According to r2SCAN, SmPtP (space group P-6m2) has a volume per atom of 20 Å³/atom.

According to r2SCAN, ZrCu4Cd (space group F-43m, No. 216) has a volume per atom of 14 Å³/atom.